Computed values

compound, symmetry, case, theory, remark, calculated band gap [eV]
BaLaNO, R3m, (0001) plane strained biaxially by -2.4%, DFT-PBEsol, -, 0.68
matlockite-type gadolinium oxychloride, -, -, B3LYP, -, 6.20
AuCu₆Ni₂Sn₃, Imm2, under an applied pressure of 20 GPa, WC, -, 0.00
FeGa₅La, P4/mmm, -, DFT (LDA), not the ground state; doubtful, 0.00
Ir₄MoNi₂W₅, Cm, (001) plane strained biaxially by -1.2%, DFT-r2SCAN, -, 0.00
AsGeLa₄Te₂, P2/m, (010) plane strained biaxially by +1%, DFT-HSE06, -, 0.00
OTe₅Y₄, C2/m, -, HISS, doubtful: it relaxed to a cell whose proportions differ from the given one's by over 8%, 1.12
Ge₅Ti₄V₂, Ibam, -, HSE12, -, 0.00
Pb₄Se₅Zn, R3̄m, constrained to the Pb₄CdSe₅ lattice, DFT-HSE06, -, 0.72
C₃Cr₂Mo₂, C2/m, -, DFT-HSE06, -, 0.00
NbOBrI2, C2/m, -0.5% biaxial strain in the (010) plane, rev-vdW-DF2, -, 0.70
CScSeY, P6₃mc, -, DFT (LDA), -, 0.00